Computed values

A Lu-on-Hf substitution (Lu_Hf) in monoclinic hafnium oxide [#14] (charge 0, spin 1/2, about C1 symmetry, nucleus: Hf with 7 O at 2.04 to 2.22 Å, 2.21 Å from the atom with the most spin) was studied in PBEsol on HSE06 geometries (remark: a lower, rearranged state exists), where its net spin within the atom's Voronoi cell equals -0.008 electrons.
A substitutional In impurity complexed with a single vacancy (In_Ge–V_Ge) in diamond-cubic germanium (at the measured lattice, charge -2, spin 1/2, about C2h symmetry, nucleus: Ge with 3 Ge at 2.45 to 2.50 Å and 1 In at 2.86 Å, with the most spin, mean of 4 alike) was studied in r²SCAN on HSE06 geometries (remark: probably depends on the cell's size; sensitive to the k-mesh), where its net spin within the atom's Voronoi cell equals 0.092 electrons.
Mg on Si's site next to O on C's site in 4H-SiC [P63mc] (4H polytype, charge +1, spin 1/2, on the hexagonal site of C and the quasi-cubic site of Si, about C1 symmetry, nucleus: Si with 4 C at 1.85 to 1.89 Å, 1.85 Å from the atom with the most spin, the higher in isotropic coupling's size of 2 such) was studied in PBEsol on HSE06 geometries, where its net spin within the atom's Voronoi cell equals 0.008 electrons.
Within DFT-HSE06, a Cl-on-O substitution complexed with an O vacancy (Cl_O–V_O) in monoclinic zirconia [#14] (charge 0, spin 1/2, on the O site with 3 Zr at a mean 2.09 Å and the O site with 3 Zr at a mean 2.09 Å, about C1 symmetry, nucleus: Zr with 7 O at 2.06 to 2.25 Å, 3.36 Å from the atom with the most spin) is found to have a net spin within the atom's Voronoi cell of 0.019 electrons, an integrated s spin density inside the atomic PAW sphere of 0.002 electrons and a d contribution to the site's PAW-sphere spin magnetisation of 0.015 electrons.
A Ca-on-Y substitution complexed with a Zr-on-Y substitution (Ca_Y–Zr_Y) in C-type yttrium oxide (charge -1, spin 1/2, on the Y site with 6 O at a mean 2.28 Å and the Y site with 6 O at a mean 2.28 Å, about C1 symmetry, nucleus: Y with 6 O at 2.24 to 2.37 Å, 3.81 Å from the atom with the most spin) was studied in r²SCAN on HSE06 geometries, where its net spin within the atom's Voronoi cell equals 0.110 electrons.
Within DFT-HSE06, a substitutional Se impurity complexed with an interstitial Ni atom (Se_Si–Ni_i) in diamond cubic silicon [#227] (charge +1, spin 1/2, about Cs symmetry, nucleus: Ni with 5 Si at 2.31 to 2.41 Å and 1 Se at 2.43 Å, part of the defect, 4.6 Å from the atom with the most spin) (remark: probably depends on the cell's size) is found to have a net spin within the atom's Voronoi cell of 0.077 electrons, an integrated s spin density inside the atomic PAW sphere of 0.020 electrons, a Np↑ − Np↓ in the atom's PAW sphere of 0.002 electrons and a d contribution to the site's PAW-sphere spin magnetisation of 0.026 electrons.
O on P's site next to S on P's site in zinc-blende InP [F-43m] (charge +1, spin 1/2, about Cs symmetry, nucleus: In with 1 O at 2.30 Å and 3 P at 2.57 to 2.59 Å, 3.74 Å from the atom with the most spin, mean of 2 alike) was studied in DD-PBE0 on HSE06 geometries (remark: this charge is never the stable one), where its net spin within the atom's Voronoi cell equals 0.070 electrons.
An Al-on-Si substitution complexed with a P-on-Si substitution (Al_Si–P_Si) in hafnon (hafnium silicate) (charge -1, spin 1/2, about C1 symmetry, nucleus: Si with 4 O at 1.62 to 1.63 Å, 5.5 Å from the atom with the most spin) was studied in DFT-HSE06 (remark: this charge is never the stable one), where its net spin within the atom's Voronoi cell equals 0.001 electrons.
Within DD-PBE0 on HSE06 geometries, Si on Hf's site next to Si on Hf's site in HfZrO4 [Pc] (polar orthorhombic phase, Hf and Zr in alternate (001) planes, charge +1, spin 1/2, about C1 symmetry, nucleus: Si with 5 O at 1.68 to 1.81 Å, part of the defect, 1.81 Å from the atom with the most spin) (remark: a lower, rearranged state exists) is found to have a net spin within the atom's Voronoi cell of -0.013 electrons.